Crystal & Symmetry & Method & Result & experiment \\
\hline
Tl3SbS3 & #160 & r2SCAN+rVV10 & volumetric mass density 7.06 g/cm^3; E_hull (compound itself excluded from the hull) 55 meV/atom; cohesive energy per atom 3.10 eV/atom & - \\
ordered Mg0.5Cd0.5S & #33 & r2SCAN+rVV10 & volumetric mass density 3.51 g/cm^3; E_hull (compound itself excluded from the hull) 25 meV/atom; cohesive energy per atom 3.54 eV/atom & - \\
Dy2NF2 & #164 & r2SCAN+rVV10 & volumetric mass density 9.17 g/cm^3; E_hull (compound itself excluded from the hull) 97 meV/atom; DOS at the Fermi level 0.22 per eV per atom & - \\
SrGa2(SeO3)4 & #2 & r2SCAN & volumetric mass density 4.66 g/cm^3; E_hull (compound itself excluded from the hull) -16 meV/atom; cohesive energy per atom 4.20 eV/atom & - \\
ilmenite-type manganese metastannate & - & r2SCAN+U & volumetric mass density 6.08 g/cm^3; E_hull (compound itself excluded from the hull) 1 meV/atom & - \\
AgGeTeO6 & #5 & r2SCAN & volumetric mass density 6.24 g/cm^3; E_hull (compound itself excluded from the hull) 13 meV/atom; cohesive energy per atom 3.97 eV/atom & - \\
CoNi3GaGe3 & R3 & r2SCAN & volumetric mass density 8.79 g/cm^3; E_hull (compound itself excluded from the hull) 92 meV/atom; cohesive energy per atom 4.31 eV/atom; DOS at the Fermi level 0.45 per eV per atom & - \\
Pt7RhO15F & #144 & B3LYP & volumetric mass density 11.72 g/cm^3; E_hull (compound itself excluded from the hull) 118 meV/atom & - \\
Cu2CdGe3S8 & #3 & r2SCAN & volumetric mass density 3.99 g/cm^3; E_hull (compound itself excluded from the hull) 36 meV/atom; cohesive energy per atom 3.57 eV/atom & - \\
NbPS & #71 & r2SCAN & volumetric mass density 5.28 g/cm^3; E_hull (compound itself excluded from the hull) 42 meV/atom; cohesive energy per atom 5.22 eV/atom; DOS at the Fermi level 0.46 per eV per atom & density 5.29 g/cm³ (powder) \\
Ac3O3(BO3) & Cmc21 & r2SCAN & volumetric mass density 7.82 g/cm^3; E_hull (compound itself excluded from the hull) 117 meV/atom; cohesive energy per atom 6.75 eV/atom & - \\
SmPd2Pb & #225 & r2SCAN & volumetric mass density 11.47 g/cm^3; E_hull (compound itself excluded from the hull) 27 meV/atom; DOS at the Fermi level 0.56 per eV per atom & - \\
Lu12Zr10GeSiO42 & P1 & r2SCAN & volumetric mass density 6.72 g/cm^3; E_hull (compound itself excluded from the hull) 95 meV/atom; cohesive energy per atom 7.20 eV/atom & - \\
Zr4ON3 & #65 & r2SCAN & volumetric mass density 7.25 g/cm^3; E_hull (compound itself excluded from the hull) 78 meV/atom; cohesive energy per atom 7.11 eV/atom; DOS at the Fermi level 0.34 per eV per atom & - \\
CsBaRu2Ir2As4 & #115 & r2SCAN & volumetric mass density 8.35 g/cm^3; E_hull (compound itself excluded from the hull) -6 meV/atom; cohesive energy per atom 4.81 eV/atom; DOS at the Fermi level 0.19 per eV per atom & - \\
Lu5MgHf2N8 & #12 & OFR2 & volumetric mass density 11.53 g/cm^3; DOS at the Fermi level 0.10 per eV per atom & - \\